Simulation summary

r2SCAN gives substitutional Ru on W sites at the WSi₂(110)/TiN(111) interface (tetragonal WSi₂, N-terminated TiN) (solute on an W site 2.3 Å from the interface, one per 0.71 nm², 4:9 cell match, 0.2° rotation, TiN strain 1.2% and 0.4%) (remark: not checked against measurements; an idealized interface, with no sites tried inside the TiN) a segregation energy from a substitutional site in bulk WSi2 (negative if bound) of -1.49 eV.
r2SCAN gives silver substituted for tungsten at the (112)[11̄0] symmetrical tilt grain boundary in C11b-structured WSi₂ (substituted for W where the boundary is most open, one solute atom per 0.82 nm² of grain boundary) (remark: not checked against measurements) a segregation energy from a substitutional site in bulk WSi2 (negative if bound) of -1.00 eV.
r2SCAN gives W substituting for Si at the coincidence interface of tetragonal WSi₂(110) with Ta-terminated WC-type TaN(0001) (most compressed Si site, 0.71 nm² per antisite atom, 4:9 surface-cell supercell match, 0.2° in-plane twist, strain of 3.1% and 2.3% applied to TaN) (remark: not checked against measurements; an idealized interface, with no sites tried inside the TaN) a segregation energy from a substitutional site in bulk WSi2 (negative if bound) of -0.27 eV.